Crystal & Space group & Method & Result \\
\hline
TaMnAl & Imma & r²SCAN & average Bader charge of Ta 0.36 e; average Bader charge of Mn -1.27 e; average Bader charge of Al 0.91 e \\
C31H34Co3O6P3 & P1 & r2SCAN+rVV10 & average Bader charge of Co 0.50 e; average Bader charge of H 0.06 e; average Bader charge of C -0.06 e; average Bader charge of P 1.92 e; average Bader charge of O -1.22 e \\
NiMnTe3 & R-3 & r²SCAN & average Bader charge of Ni 0.21 e; average Bader charge of Mn 0.88 e; average Bader charge of Te -0.36 e \\
KNa2P3O6N3H3·2H2O & P-1 & r²SCAN & average Bader charge of K 0.90 e; average Bader charge of Na 0.90 e; average Bader charge of P 3.75 e; average Bader charge of O -1.49 e; average Bader charge of N -1.95 e; average Bader charge of H 0.55 e \\
SrPt2InGe & P21/m & r²SCAN & average Bader charge of Sr 1.45 e; average Bader charge of Pt -1.14 e; average Bader charge of In 0.44 e; average Bader charge of Ge 0.38 e \\
Cs2H2Po & C2/c & r2SCAN+rVV10 & average Bader charge of Cs 0.73 e; average Bader charge of H -0.02 e; average Bader charge of Po -1.41 e \\
Ag3ZnCr8Se16 & R3m & r²SCAN & average Bader charge of Ag 0.37 e; average Bader charge of Zn 0.84 e; average Bader charge of Cr 1.25 e; average Bader charge of Se -0.75 e \\
C6H7BrO4 & P-1 & r2SCAN+rVV10 & average Bader charge of C 0.63 e; average Bader charge of H 0.15 e; average Bader charge of O -1.18 e; average Bader charge of Br -0.10 e \\
Ba2USe2S2 & I4/mmm & r2SCAN+rVV10 & average Bader charge of Ba 1.52 e; average Bader charge of U 2.00 e; average Bader charge of Se -1.29 e; average Bader charge of S -1.23 e \\
Ca2RhPt4Ge3 & P-4m2 & r²SCAN & average Bader charge of Ca 1.44 e; average Bader charge of Rh -0.22 e; average Bader charge of Pt -0.92 e; average Bader charge of Ge 0.34 e \\
BaSrAuZn & Amm2 & r²SCAN & average Bader charge of Ba 1.07 e; average Bader charge of Sr 1.27 e; average Bader charge of Au -1.60 e; average Bader charge of Zn -0.74 e \\
Li2Pb3PuS6 & C2/m & r²SCAN & average Bader charge of Li 0.91 e; average Bader charge of Pb 1.06 e; average Bader charge of Pu 1.94 e; average Bader charge of S -1.16 e \\
ZnP4O11 & P2_1/c & r²SCAN & average Bader charge of Zn 1.54 e; average Bader charge of P 3.88 e; average Bader charge of O -1.55 e \\
MgRhPtGa & F-43m & r²SCAN & average Bader charge of Mg 1.63 e; average Bader charge of Rh -0.83 e; average Bader charge of Pt -1.42 e; average Bader charge of Ga 0.63 e \\
AgGaSe2 & Pmn21 & r2SCAN+rVV10 & average Bader charge of Ag 0.32 e; average Bader charge of Ga 1.05 e; average Bader charge of Se -0.68 e \\
Ca2Au3GaAl4 & P-4m2 & r²SCAN & average Bader charge of Ca 1.42 e; average Bader charge of Au -2.66 e; average Bader charge of Ga -0.94 e; average Bader charge of Al 1.52 e \\
Mg5Sb4 & Cmce & r²SCAN & average Bader charge of Mg 1.57 e; average Bader charge of Sb -1.97 e \\
ordered Hf0.5Ti0.5Pd3 & P4/mmm & r²SCAN & average Bader charge of Hf 1.85 e; average Bader charge of Ti 1.56 e; average Bader charge of Pd -0.57 e \\
MoPt2Ag & P4/mmm & r²SCAN & average Bader charge of Mo 1.01 e; average Bader charge of Pt -0.58 e; average Bader charge of Ag 0.15 e \\
Pb2NiNpO8 & Cmmm & r2SCAN+U & average Bader charge of Pb 2.18 e; average Bader charge of Ni 1.41 e; average Bader charge of Np 2.87 e; average Bader charge of O -1.08 e \\
Y3CuAg & Cmcm & r²SCAN & average Bader charge of Y 1.18 e; average Bader charge of Cu -1.58 e; average Bader charge of Ag -1.78 e \\
CaPd5B2 & Immm & r²SCAN & average Bader charge of Ca 1.44 e; average Bader charge of Pd -0.34 e; average Bader charge of B 0.14 e \\
Sr6Sc2Al4O15 & C2 & r²SCAN & average Bader charge of Sr 1.61 e; average Bader charge of Sc 2.11 e; average Bader charge of Al 2.54 e; average Bader charge of O -1.60 e \\
Ba6As2NBr3 & C2/m & r2SCAN+rVV10 & average Bader charge of Ba 1.35 e; average Bader charge of As -1.83 e; average Bader charge of N -1.90 e; average Bader charge of Br -0.84 e \\
RbBiMnI6 & P312 & r2SCAN+U+rVV10 & average Bader charge of Rb 0.83 e; average Bader charge of Bi 1.22 e; average Bader charge of Mn 1.23 e; average Bader charge of I -0.55 e \\
CaAl2Te4 & Cccm & r2SCAN+rVV10 & average Bader charge of Ca 1.52 e; average Bader charge of Al 1.99 e; average Bader charge of Te -1.38 e \\
TmCo3B2 & P6/mmm & r²SCAN & average Bader charge of Tm 1.56 e; average Bader charge of Co -0.21 e; average Bader charge of B -0.47 e \\
Bi2Ta3S6 & P6_3/mcm & r²SCAN & average Bader charge of Bi 0.52 e; average Bader charge of Ta 1.71 e; average Bader charge of S -1.03 e \\
FeB4O7 & P2_1/m & r2SCAN+U & average Bader charge of Fe 1.53 e; average Bader charge of B 2.44 e; average Bader charge of O -1.61 e \\
Ca6Zn5Ge & Cmmm & r²SCAN & average Bader charge of Ca 1.30 e; average Bader charge of Zn -1.19 e; average Bader charge of Ge -1.87 e \\
TiCrP & P-62m & r²SCAN & average Bader charge of Ti 1.37 e; average Bader charge of Cr 0.32 e; average Bader charge of P -1.69 e \\
C18H15IO & P2_1 & r2SCAN+rVV10 & average Bader charge of C 0.01 e; average Bader charge of H 0.06 e; average Bader charge of O -1.06 e; average Bader charge of I 0.04 e \\